Computed values

| Crystal | System | Theory | Remark | BDE at 0 K [eV] |
|---|---|---|---|---|
| the gas-phase dissociation NbO2Br → NbO2 + Br | - | PBE0-D3(BJ)//ωB97X-D3(BJ) | not checked against measurements | 4.05 |
| gas-phase dissociation MoCl2(PMe3)2 → MoCl(PMe3)2 + Cl | - | B2GP-PLYP-D3(BJ)//ωB97X-D3(BJ) | not checked against measurements; a ground state's spin is unsure | 4.53 |
| the gas-phase dissociation MoOCl(OtBu) → MoO(OtBu) + Cl | - | PBE0-D3(BJ)//ωB97X-D3(BJ) | not checked against measurements | 4.32 |
| vapor-phase elimination of atomic Cl from LaCl2(SH) to give LaCl(SH) | - | PBE0-D3(BJ)//ωB97X-D3(BJ) | not checked against measurements | 5.26 |
| the gas-phase dissociation Ti(NH2)3(NMe2) → Ti(NH2)3 + NMe2 | - | B2GP-PLYP-D3(BJ)//ωB97X-D3(BJ) | not checked against measurements | 3.38 |
| gas-phase dissociation Me2S → CH3SCH2 + H | parent molecule: dimethyl sulfide | r²SCAN-D4//ωB97X-D3(BJ) | not checked against measurements | 3.74 |
| GeCl2 + CO dissociation channel of the isolated GeCl2(CO) molecule | - | B2GP-PLYP-D3(BJ)//ωB97X-D3(BJ) | not checked against measurements | 0.14 |
| the gas-phase dissociation GaCl2(NSi2H6) → GaCl(NSi2H6) + Cl | - | r²SCAN-D4//ωB97X-D3(BJ) | not checked against measurements | 4.21 |
| Ru(OH) + OH dissociation channel of the isolated Ru(OH)2 molecule | - | PBE0-D3(BJ)//ωB97X-D3(BJ) | not checked against measurements | 3.94 |
| SnF2 + OH dissociation channel of the isolated SnF2(OH) molecule | - | B2GP-PLYP-D3(BJ)//ωB97X-D3(BJ) | not checked against measurements | 1.51 |
| vapor-phase elimination of atomic H from SiH2(SH) to give SiH(SH) | - | CCSD(T)//ωB97X-D3(BJ) | not checked against measurements | 2.27 |
| gas-phase dissociation C5Me5H → C9H13 (SMILES CC1=C(C)C(C)=C(C)[CH]1) + CH3 | parent molecule: pentamethylcyclopentadiene | B2GP-PLYP-D3(BJ)//ωB97X-D3(BJ) | not checked against measurements | 2.82 |
| the gas-phase dissociation Rh(CO)(PMe3) → Rh(CO) + PMe3 | - | PBE0-D3(BJ)//ωB97X-D3(BJ) | not checked against measurements | 1.86 |
| vapor-phase elimination of atomic Cl from PbCl3 to give PbCl2 | - | B2GP-PLYP-D3(BJ)//ωB97X-D3(BJ) | not checked against measurements | 0.99 |
| gas-phase dissociation GaMe → Ga + CH3 | - | PBE0-D3(BJ)//ωB97X-D3(BJ) | not checked against measurements | 2.61 |
| vapor-phase elimination of atomic H from CH2SH to give H2CS | parent molecule: sulfanylmethyl radical | ωB97M-V//ωB97X-D3(BJ) | not checked against measurements | 1.88 |
| the gas-phase dissociation CH2FCHF2 → CHF2CH2 + F | parent molecule: 1,1,2-trifluoroethane | r²SCAN-D4//ωB97X-D3(BJ) | not checked against measurements | 4.55 |
| the gas-phase dissociation SnF(NH2)2 → Sn(NH2)2 + F | - | ωB97M-V//ωB97X-D3(BJ) | not checked against measurements | 3.13 |
| vapor-phase elimination of atomic F from IrF3(OH) to give IrF2(OH) | - | CCSD(T)//ωB97X-D3(BJ) | not checked against measurements | 3.68 |
| gas-phase dissociation YH(NHMe)2 → Y(NHMe)2 + H | - | PBE0-D3(BJ)//ωB97X-D3(BJ) | not checked against measurements | 2.89 |
| vapor-phase elimination of atomic Cl from CuCl(PH3) to give Cu(PH3) | - | CCSD(T)//ωB97X-D3(BJ) | not checked against measurements | 5.11 |
| gas-phase dissociation CH2NMe2 → MeN=CH2 + CH3 | parent molecule: dimethylaminomethyl radical | B2GP-PLYP-D3(BJ)//ωB97X-D3(BJ) | not checked against measurements | 0.81 |
| the gas-phase dissociation GaHF → GaF + H | - | B2GP-PLYP-D3(BJ)//ωB97X-D3(BJ) | not checked against measurements | 0.79 |
| the gas-phase dissociation ZrCl3(OiPr) → ZrCl3 + OiPr | - | r²SCAN-D4//ωB97X-D3(BJ) | not checked against measurements | 4.95 |